Simulation summary

* NaTiF4 (Pbcn): r2SCAN+U, with HSE06's ε∞ highest optical phonon frequency for q → 0 including the nonanalytic term 691 1/cm, birefringence Δn at zero frequency 0.119
* orthorhombic tantalum telluride (TaTe5) (Cmcm, No. 63), (010) slab: r2SCAN+rVV10 surface energy 0.15 J/m2
* tetragonal copper cadmium gallium telluride (CuCd2GaTe4) (I-4, No. 82): HSEsol net magnetic moment μ 0.00 μB per atom
* rhombohedral MgSO3 (R-3, No. 148): r2SCAN lattice contribution to the thermal conductivity along a at 300 K (Boltzmann transport, r2SCAN functional) 4.00 W/m-K, b-axis κ_l at T = 300 K obtained by solving the BTE with the r²SCAN functional 4.00 W/m-K, phonon thermal conductivity along the c axis at 300 K from r2SCAN Boltzmann transport calculations 5.16 W/m-K, phonon mean free path at 50% cumulative lattice thermal conductivity at 300 K (BTE, r2SCAN) 30.2 nm, isotropic average of the lattice thermal conductivity tensor at 300 K without isotopic disorder (phonon Boltzmann equation, r2SCAN meta-GGA) 4.40 W/m-K, relative weight of four-phonon processes in the scattering of heat-conducting phonons at 300 K (r2SCAN Boltzmann transport) 4.5 %
* η-carbide Mo3Mn3C: r2SCAN site magnetic moment (max.) 3.10 Bohr magnetons, magnetic polarization J 0.37 T, magnitude of the spin polarization at the Fermi level 14 %
* mullite-type YMn2O5: r2SCAN volumetric mass density 5.33 g cm⁻³, ΔE vs. competing phases -58 meV per atom, cohesive energy 5.83 eV/atom
* tetragonal intermetallic Sc3Mg2Pd3 (P4mm, No. 99), spin-orbit: if heavy: linear response in r2SCAN electron-phonon coupling strength 0.27
* tetragonal lithium copper gallium sulfide (LiCuGa2S4) (I-4, No. 82): r2SCAN bulk modulus B_0 66 GPa
* orthorhombic sodium barium oxide (NaBa2O) (Cmme, No. 67): rev-vdW-DF2 net magnetic moment μ 0.00 μB per atom
* monoclinic barium oxide (Ba6O5) (C2/m, No. 12): r2SCAN (remark: the magnetic order is undecided) site magnetic moment (max.) 0.02 Bohr magnetons, magnetic polarization J 0.04 T, magnitude of the spin polarization at the Fermi level 6 %
* monoclinic thallium aluminum fluoride (TlAlF4) (C2/c, No. 15): PBE0, of the electrons alone, at long wavelengths optical birefringence 0.099, refractive index 1.617
* orthorhombic cesium indium oxide (CsIn3O5) (Pnma, No. 62), (101) slab: r2SCAN E_vac − E_VBM 4.34 eV